Computed values

compound, symmetry, functional, E_form [eV per atom]
Ba2Cu2FeO6, C2/m, r²SCAN+U, -1.70